surface-fluorinated (-111)-oriented monoclinic HfO2 (fluorine areal density 18.3 nm⁻²), surface Hf atom (bonded to 4 F and O, and to 2 N of the adsorbate; 0.1 Å below the adsorbate-free surface's top heavy atom) beside intact adsorbed SiH(NMe2)3, surface concentration Γ = 0.76 nm⁻²
functional: PBEsol ΔSCF on r2SCAN+rVV10 geometries
remark: its lab check passed, but had no case like this; the surface is metastable, as it has a lower form; a bond of the surface opens; less sure for a transition metal in a compound
XPS chemical shift of Hf 4f7/2 from the substrate component: 1.05 eV

cluster of 5 Zn atoms on Ir(111), most stable configuration found, no reaction with the surface
functional: r2SCAN+rVV10
remark: this method missed its lab check; a larger cell may hold a lower, longer shape
reaction energy for cluster(N) → cluster(N−1) + isolated adatom, all adsorbed: 0.36 eV

O-covered Mo(110) (0.50 ML, threefold sites, 2×1), C atom (in C12H27HfO3; bonded to O and 3 C; one of 3 alike) of reacted Hf(OtBu)4 (split into C12H27HfO3 (on O) and C4H9O (on Mo)), surface concentration Γ = 0.55 nm⁻²
functional: r2SCAN ΔSCF on r2SCAN+rVV10 geometries
remark: its lab check passed, but had no case like this; other products may be lower
E_B(C 1s) (E_F = 0, calibrated to one experimental line): 286.31 eV

hydroxylated β-Ga2O3(010), with 5.8 terminal OH and 5.8 bridging OH per nm², reaction O-H* + SiCl4 → O-SiCl3* + HCl (first ligand exchange), in-plane supercell area of 1.37 nm²
functional: transition-state theory on HSE06-D3(BJ)//r2SCAN+rVV10
remark: r2SCAN+rVV10 missed its lab check on barriers; a higher saddle may lie on the way
common logarithm of the reaction rate in s⁻¹ per open site under 1 Torr of reactant gas at 200 °C: 3.7
common logarithm of the reaction rate in s⁻¹ per open site under 1 Torr of reactant gas at 300 °C: 3.3
common logarithm of the reaction rate in s⁻¹ per open site under 1 Torr of reactant gas at 400 °C: 2.9

reaction Hf(CH3)2Cp2* → Hf(CH3)Cp2* + CH3* on Si-terminated HfSi(210) (axes b < c < a)
functional: harmonic transition-state theory on r2SCAN+rVV10//rev-vdW-DF2
remark: the same calculation in rev-vdW-DF2 missed its lab check on barriers; the barrier may be too low, as DFT didn't follow the whole path
base-10 logarithm of the forward reaction rate constant in s⁻¹ at 200 °C: 3.7
base-10 logarithm of the forward reaction rate constant in s⁻¹ at 300 °C: 5.1
base-10 logarithm of the forward reaction rate constant in s⁻¹ at 400 °C: 6.0
log10 of the reverse rate constant in s⁻¹ at 300 °C, per site at unit coverages: 3.0
log10 of the reactive sticking probability at 300 °C: -1.2

Al(CH3)2Cl* → Al(CH3)2* + Cl* on Al-terminated θ-CuAl2(001) with 6.8 I/nm² preadsorbed, in-plane cell area 1.46 nm²
functional: harmonic transition-state theory on r2SCAN+rVV10//rev-vdW-DF2
remark: the same calculation in rev-vdW-DF2 missed its lab check on clean surfaces' barriers; the saddle has no imaginary mode on a rigid slab; the surface itself rearranges; any barrier to entering the layer is left out; may be too fast, as any rise to the separated fragments isn't counted
log10 of the reactive uptake coefficient at 300 °C, excluding site blocking by the layer: -7.4

amorphous In-Ga-Zn-O (In:Ga:Zn = 1:1:2), O atom (bonded to 1 In and 2 Zn; 3.04 Å from the defect) at interstitial H (charge +1; as a hydroxyl; nearest metals Ga at 2.5 Å, In at 2.6 Å, In at 2.7 Å, Ga at 2.9 Å and Zn at 3.0 Å)
functional: DFT-r2SCAN
remark: not checked against measurements; a learned potential made the glass; without the cell's charged background, about 0.2 eV higher per unit of positive charge; with the core hole its sign may differ
initial-state O 1s binding energy relative to the average for oxygen in the defect-free film: -0.51 eV
initial-state oxygen 1s core-electron binding energy minus that of the same atom without the defect: -0.01 eV

product complex of the gas-phase protolysis ScCp2Cl + HI → ScCpClI + CpH, 2S+1 = 1
functional: ωB97M-V//ωB97X-D3(BJ)
remark: not checked against measurements
enthalpy change from the free reactants at 298 K: -62.7 kJ mol⁻¹

a bilayer of α-In2Se3-type In2Te3 (fourfold side down) in AbBcA BaAcB stacking, sites lettered from the bottom, anions in capitals
functional: DFT (LDA)
remark: not checked against measurements; rough, as the gap is nearly or fully closed; a layer's own planes slip at some shifts, so it may keep its form only by symmetry
valence band maximum with respect to the top-surface vacuum level: -5.623 eV
E_CBM − E_vac (top side): -5.569 eV

periclase (magnesium monoxide), Ni substituting for Mg, charge -1, spin 1/2, about D2h symmetry, nucleus: O with 5 Mg at 2.05 to 2.09 Å and 1 Ni at 2.15 Å, 2.15 Å from the atom with the most spin, mean of 2 alike
functional: r2SCAN on HSE06 geometries
remark: in a test radical the isotropic part was over 25% off the all-electron value
isotropic hyperfine interaction with the oxygen-17 nucleus: -29.1 MHz
anisotropic ¹⁷O hyperfine coupling constant b (A∥ = a + 2b): -4.99 MHz

amorphous Ga-Zn oxide (Ga:Zn = 1:1), Zn atom (bonded to 4 O; 3.50 Å from the defect) at interstitial H (charge +1; as a hydroxyl; nearest metals Zn at 2.4 Å, Zn at 2.4 Å, Zn at 2.4 Å, Zn at 2.7 Å and Ga at 2.7 Å)
functional: DFT-r2SCAN
remark: such values missed their lab check; a learned potential made the glass; the sign means little, as η is near 1
⁶⁷Zn quadrupole coupling constant (C_Q): -14.9 MHz
η_Q: 0.90

Si3H8* → SiH3SiHSiH3* + H* on Si-terminated C54-TiSi2(111) with 8.8 Br/nm² preadsorbed, in-plane cell area 1.36 nm²
functional: RPBE//rev-vdW-DF2
remark: the surface itself rearranges; the layer rearranges into a lower form than its reference; it may split as it lands; the layer has a lower arrangement that the search missed; counts from the reactant's rearranged layer; the top may be too high, as its layer is in a higher form than the reactant's; the search may have missed a lower arrangement of the layer; may include a further rebuilding of the surface; the layer is metastable; the reactant is unbound in this method, so this means little
activation energy from the adsorbed reactant: 3.41 eV

4H-SiC (P63mc), Ga on Si's site next to Mg on Si's site, in its lowest form at each charge
functional: DD-r2SCAN
remark: the spin is unsure; not checked against measurements
relaxation volume in charge state -1 with the Fermi level at the valence band maximum: 11.9 Å³
relaxation volume in charge state -1 with the Fermi level at the conduction band minimum: 11.4 Å³
slope of defect formation energy vs. (001) biaxial tensile strain, charge state -1, Fermi level at VBM: -291 meV/%
minimum ∂E_form/∂ε over orientations, uniaxial tension along [100] with lateral relaxation, charge state -1, Fermi level at E_v: -127 meV/%
formation energy change per unit tensile strain under [100] uniaxial stress, highest value over orientations, q = -1, E_F at the valence band maximum: -109 meV/%

halite-structured AlN with a cation-site Be occupancy of 18.8% and compensating nitrogen vacancies making up 6.25% of the N sublattice, cell and ions relaxed to zero stress, single Al39Be9N45 SQS cell
functional: HSE06 on r2SCAN+rVV10 geometries
remark: not checked against measurements
VBO vs. wurtzite phase, anion-site alignment: 0.79 eV
LUMO level relative to the wurtzite phase's LUMO, aligned at the anions: 0.83 eV

formation of the PH(NiPr2)⁺/H⁻ ion pair in electron collisions with free PH2(NiPr2) molecules
functional: PBE0-D3(BJ)//ωB97X-D3(BJ)
remark: not checked against measurements
thermochemical threshold E_th(0 K): 8.81 eV

hydroxylated wurtzite ZnO(0001), with 5.6 bridging OH per nm², surface Zn atom (bonded to 3 O, and to O of the adsorbate; 1.4 Å below the adsorbate-free surface's top heavy atom; one of 2 alike) beside the adsorbed product of the step OH* + HCOOH → O2CH* + H2O, coverage 0.92 per nm²
functional: r2SCAN ΔSCF on r2SCAN+rVV10 geometries
remark: the slab has an unscreened polarization field; the slab's own field lowers the top's lines by roughly 0.2 eV against the substrate's; its calibration, in a metal, may not carry over; the product may have lower forms
Zn 2p3/2 core ionization energy (relative to the vacuum level of the surface with no adsorbate, calibrated using one experimental peak): 1024.26 eV

the aqueous cleavage of the Si-O bond of Si(OH)3-OC2H5 (a cluster model of deposited SiO2) by H3PO4, 3 further explicit waters, etchant at 1 mol/L, an alternative to the lowest path found, associative path
functional: PBE0-D3(BJ)/SMD//B3LYP-D4
remark: this method missed its lab check
Gibbs free energy barrier at 25 °C (largest rise from the reactants or any preceding minimum): 60.9 kJ mol⁻¹

bare Si(100), with buckled dimers (p(2×2)), surface Si atom (bonded to 3 Si, and to I of the adsorbate; 0.4 Å below the adsorbate-free surface's top heavy atom; one of 3 alike) beside intact adsorbed TiI4, coverage 0.85 per nm²
functional: HSE06 ΔSCF on r2SCAN+rVV10 geometries
remark: its lab check passed, but had no case like this; at best metastable, as a reacted form is lower; less sure, as electrons probably drifted into a level that the hole pulls down
Si 2p3/2 core ionization energy (relative to the vacuum level of the surface with no adsorbate, calibrated using one experimental peak): 105.07 eV
XPS chemical shift of Si 2p3/2 from the substrate component: 0.78 eV

Ta diffusion along the Σ7 (321)[-111] symmetric tilt grain boundary in fcc Rh
functional: DFT-PBEsol
remark: the same calculation in r2SCAN missed its lab check
migration barrier of the Ta_Rh–V_Rh complex in the [-111] direction: 0.98 eV
migration barrier of the Ta_Rh–V_Rh complex in the [1-45] direction: 1.18 eV

zinc-blende GaP (F-43m), Ce on Ga's site
functional: r2SCAN with HSE06 band edges
remark: less sure for a partly filled d or f shell; not checked against measurements
E(0/+) - E_VBM: 0.55 eV
E_CBM - E(0/+): 1.71 eV

bixbyite yttrium sesquioxide, Si substituting for Y, charge +2, C1 but nearly C2 symmetry, local vibrational mode: the 4th highest of 4, mostly of atoms other than the defect's Si
functional: DFT-r2SCAN
fraction of the mode's kinetic energy on an O atom 1.68 Å from the defect's Si (larger fraction of 2 such atoms): 0.34
fraction of the mode's kinetic energy on an O atom 1.69 Å from the defect's Si (larger fraction of 2 such atoms): 0.32
fractional contribution to the mode's kinetic energy from the smaller contributor of 2 oxygen atoms 1.68 Å from the defect's silicon: 0.14
proportion of the vibrational mode's kinetic energy localised on the silicon of the defect: 0.09
fractional contribution to the mode's kinetic energy from the smaller contributor of 2 oxygen atoms 1.69 Å from the defect's silicon: 0.08

cubic indium monophosphide (InP) (F-43m), missing indium atom at the phosphorus-terminated core of the 30° Shockley partial, Burgers vector 1/6⟨112⟩, line along ⟨110⟩, glide plane (111), core structure: glide set, with its core atoms paired along the line, one defect per 16.7 Å of line
functional: DFT-r2SCAN
remark: this method missed its lab check in Si; includes the potential of a charged line, which depends on the cell; a neighbour fills the vacancy at the core or in the bulk
defect–dislocation interaction energy, attraction counted as positive, Fermi energy 0.49 eV above the valence band edge: 0.93 eV
defect–dislocation interaction energy, attraction counted as positive, Fermi energy 0.99 eV above the valence band edge: 1.15 eV

reaction Ru(C2H5)Cp(CO)* → Ru(C2H5)(CO)* + (Cp)* on Ru(10-11)
functional: harmonic transition-state theory on r2SCAN+rVV10//rev-vdW-DF2
remark: the same calculation in rev-vdW-DF2 missed its lab check on barriers; a bond is so stretched that an adsorbate may be little more than its pieces; only an estimate, as no saddle converged
base-10 logarithm of the forward reaction rate constant in s⁻¹ at 200 °C: 11.5
base-10 logarithm of the forward reaction rate constant in s⁻¹ at 300 °C: 11.7
base-10 logarithm of the forward reaction rate constant in s⁻¹ at 400 °C: 11.8

hexagonal Ti2AlC (P63/mmc), P bound to the Al vacancy, P neighboring 6 Ti and 6 Al, vacancy creation included, reference states: P2(g) for added P, elemental aluminum for removed Al
functional: DFT-r2SCAN
remark: not checked against measurements
solution energy E_sol excluding zero-point energy: -1.70 eV
dissolution energy including zero-point vibrational energy: -1.69 eV